KRbCl2F12 (R-3, No. 148) | PBEsol (remark: doubtful) | electron band mass 3.92 m_0